A sheet of CdAt2 (R-3m) (2 layers) was studied in HSE06+D3, where its electron affinity equals 3.80 eV.

The (100) face of ClMnO3Sr2 (No. 129) (7.7 Å thin film) was studied in HSE06, where its electron affinity equals 2.68 eV.